DFT results

bismuth scandium oxide BiScO3 (space group R3c) / LAK (remark: doubtful: it includes the strain energy of another functional's geometry) / E_form: -2.6 eV per atom
titanium sulfide TiS2, two-dimensional (2D) nanosheet, two layers, turned 180°, S over Ti / vdW-DF2 / CBM depth below vacuum: 5.9 eV
SnGeSi4 (space group I-4m2), 1 + 1 superlattice / PBEsol / G_VRH: 50.21 GPa / Young's modulus E in the Hill approximation: 123.9 GPa / highest Γ-point phonon frequency of the simulation cell: 462.1 cm-1 / ν_H: 0.234 / empirically estimated Vickers hardness: 7.582 GPa / speed of sound (longitudinal, polycrystalline): 6.227 km/s
indium gallium arsenide In2GaAs3 (space group I-4m2) / SCAN (remark: doubtful: it includes the strain energy of another functional's geometry) / E_form: -0.3 eV per atom